DFT results

With r2SCAN on HSE06 geometries, we obtain for a Ge(Y)-V(Y) pair in bixbyite Y₂O₃ (charge -1, spin 1/2, on the Y site with 6 O at a mean 2.28 Å and the Y site with 6 O at a mean 2.28 Å, about C1 symmetry, nucleus: Y with 6 O at 2.20 to 2.50 Å, 2.22 Å from the atom with the most spin) (remark: this charge is never the stable one; the isotropic part lacks core polarization) an isotropic hyperfine constant a of yttrium-89 of 8.68 MHz and an A_dip(⁸⁹Y) (A∥ = A_iso + 2A_dip) of -0.20 MHz.